Simulation summary

Task: estimate the r²SCAN result for neutral hydrogen in an interstitial position (H_{i}) in ordered Ba0.5Sr0.5GaAl (P4mm, no. 99) (supercell size: 24 atoms).
Answer: max. displacement of host atoms 0.186 angstrom

Task: estimate the r²SCAN result for neutral hydrogen in an interstitial position (H_{i}) in K2ThSnSe4 (P2/m, no. 10) (supercell size: 32 atoms).
Answer: max. displacement of host atoms 0.215 angstrom

Q: What does r²SCAN give for a neutral native lithium interstitial (Li_{i}) in LiSnS2 (R-3m, no. 166) (supercell size: 28 atoms)?
A: The max. displacement of host atoms is 0.537 angstrom.

Task: estimate the r²SCAN result for neutral fluorine in an interstitial position (F_{i}) in Rb4MoS4 (P-43m, no. 215) (supercell size: 36 atoms).
Answer: max. displacement of host atoms 0.120 angstrom

Task: estimate the GGA-PBEsol result for a neutral Tl-on-I antisite (site 1 of 2) in K2ScTlI6 (R3) (30-atom cell).
Answer: max. displacement of host atoms 1.568 angstrom

Task: estimate the r²SCAN result for a neutral native tellurium interstitial (Te_{i}) in CuHgInTe3 (Cm, no. 8) (supercell size: 36 atoms).
Answer: max. displacement of host atoms 1.925 angstrom

Q: What does r²SCAN give for a neutral native nitrogen interstitial (N_{i}) in Zr4NbCN4 (Cm, no. 8) (supercell size: 30 atoms)?
A: The max. displacement of host atoms is 0.162 angstrom.

Q: What does r²SCAN give for neutral helium in an interstitial position (He_{i}) in CaNi2RuO6 (R3, no. 146) (supercell size: 40 atoms)?
A: The max. displacement of host atoms is 0.385 angstrom.

Task: estimate the GGA-PBEsol result for a neutral oxygen vacancy (VO) (next to 1 Mo) in MoO3 (Pnna, no. 52) (supercell size: 32 atoms).
Answer: max. displacement of host atoms 0.775 angstrom

Task: estimate the r²SCAN result for a neutral native oxygen interstitial (O_{i}) in Sr2ScTiO6 (C2/m, no. 12) (supercell size: 30 atoms).
Answer: max. displacement of host atoms 0.387 angstrom

Task: estimate the r²SCAN result for neutral krypton in an interstitial position (Kr_{i}) in RbLi2SbSe4 (I-42m, no. 121) (supercell size: 64 atoms).
Answer: max. displacement of host atoms 0.773 angstrom

Q: What does r²SCAN give for neutral hydrogen in an interstitial position (H_{i}) in Ba2ScTiO6 (Fm-3m, no. 225) (supercell size: 30 atoms)?
A: The max. displacement of host atoms is 0.233 angstrom.

Q: What does r²SCAN give for a neutral Li interstitial in In3Al2N3As2 (Cm) (30-atom cell)?
A: The max. displacement of host atoms is 0.162 angstrom.

Task: estimate the r²SCAN result for a neutral La interstitial in LaRh2P2 (P3221) (30-atom cell).
Answer: max. displacement of host atoms 1.276 angstrom

Task: estimate the r²SCAN result for neutral carbon in an interstitial position (C_{i}) in La2MnRh4Ge3 (P-4m2, no. 115) (supercell size: 30 atoms) (remark: not the ground state).
Answer: max. displacement of host atoms 0.252 angstrom

Task: estimate the r²SCAN result for neutral boron in an interstitial position (B_{i}) in Zn2Al3 (P-3m1, no. 164) (supercell size: 35 atoms).
Answer: max. displacement of host atoms 0.121 angstrom

Q: What does r²SCAN give for a neutral native gallium interstitial (Ga_{i}) in ordered SrAu2Ga1.5Al0.5 (P-4m2, no. 115) (supercell size: 30 atoms)?
A: The max. displacement of host atoms is 2.326 angstrom.

Task: estimate the HSE result for a neutral Na interstitial in Na2Te3Mo3O16 (C2) (24-atom cell).
Answer: max. displacement of host atoms 0.817 angstrom

Q: What does HSE give for a neutral Xe interstitial in Y2NiF8 (C2/m) (33-atom cell)?
A: The max. displacement of host atoms is 2.346 angstrom.

Q: What does r²SCAN give for neutral nitrogen in an interstitial position (N_{i}) in Sr4Ag (Pm-3m, no. 221) (supercell size: 35 atoms)?
A: The max. displacement of host atoms is 0.542 angstrom.

Task: estimate the r²SCAN result for a neutral native gallium interstitial (Ga_{i}) in In4Ga3Sb7 (I-4m2, no. 119) (supercell size: 28 atoms).
Answer: max. displacement of host atoms 0.179 angstrom

Task: estimate the r²SCAN result for a neutral native oxygen interstitial (O_{i}) in Na2AuCoO4 (Amm2, no. 38) (supercell size: 32 atoms) (remark: not the ground state).
Answer: max. displacement of host atoms 0.293 angstrom

Task: estimate the r²SCAN result for neutral nitrogen in an interstitial position (N_{i}) in NbSi2 (P3_112, no. 151) (supercell size: 27 atoms).
Answer: max. displacement of host atoms 0.321 angstrom

Task: estimate the r²SCAN result for a neutral O interstitial in CsCl-type CaPd (Pm-3m) (32-atom cell).
Answer: max. displacement of host atoms 0.480 angstrom